compound  symmetry  system  method  remark  lowest stable charge [e]
zircon-type ZrSiO4  -  Co interstitial (Co_{i})  DD-RSH-CAM  a lower state may be missing; this method missed its lab check  -2
Al7N8Sc  Cm  Li atom occupying a Sc lattice site (Li_{Sc}), ordered alloy  DD-RSH-CAM  a further charge may be stable  -2